Computed values

## a-HfO₂/a-SiO₂ stack, Hf atom (bonded to 7 O at 2.04 to 2.25 Å; 6.1 Å into the amorphous HfO2 from the interface) in a stack
r²SCAN ΔSCF on HSE06 geometries results
remark: atoms' shifts narrowly missed their lab check; one small model of the interface; the frozen core made Hf's shifts 21% too large in test molecules
Hf 4f core-level shift with respect to the mean binding energy in the a-HfO₂ interior: -0.03 eV

## monoclinic HfO₂ (P2₁/c), (Si_Hf–v_O) defect complex, charge +2, on the O site with 3 Hf at 2.04 to 2.14 Å and the O site with 4 Hf at 2.14 to 2.25 Å, atom: Hf with 6 O at 2.02 to 2.21 Å, 2.2 Å from the defect
HSE06 ΔSCF on r²SCAN geometries results
remark: such values missed their lab check, which had only other elements; the frozen core may make Hf's shifts 10 to 20% too large
binding-energy shift of the Hf 4f photoemission peak from its position in the defect-free material: 0.77 eV

## monoclinic HfZrO₄ (Pc), S_O, polar orthorhombic phase, Hf and Zr in alternate (001) planes, charge 0, on the O site with 2 Hf at 2.04 to 2.14 Å and 1 Zr at 2.17 Å, atom: Hf with 6 O at 2.06 to 2.24 Å and 1 S at 2.35 Å, 2.4 Å from the defect
r²SCAN ΔSCF results
remark: such values missed their lab check, which had only other elements; the frozen core may make Hf's shifts 10 to 20% too large
binding-energy shift of the Hf 4f photoemission peak from its position in the defect-free material: -0.40 eV
initial-state contribution to the Hf 4f core-level shift relative to the perfect crystal: -0.25 eV
final-state term of the Hf 4f CLS (referenced to the defect-free bulk): -0.15 eV

## monoclinic HfO2(010) between TiN(001) electrodes, Hf atom (bonded to 5 O at 1.96 to 2.29 Å, 1 H at 2.07 Å and 1 N at 2.29 Å; bonded to the added H; 2.5 Å into the monoclinic HfO2(010) from the electrode's outer plane) at interstitial H (1.7 Å into the monoclinic HfO2(010) from the electrode's outer plane) in a stack
LAK ΔSCF on r²SCAN geometries results
remark: atoms' shifts narrowly missed their lab check; one small model of the interface; the stack has a lower, rebuilt form; includes a wider rearrangement of the stack; atoms move off their sites; without the defect, a final state screened by an electron from the metal, up to 1 eV under the poorly screened one; a final state screened by an electron from the metal, up to 1 eV under the poorly screened one; the frozen core made Hf's shifts 21% too large in test molecules
Hf 4f BE shift vs. the same atom without the defect: 0.62 eV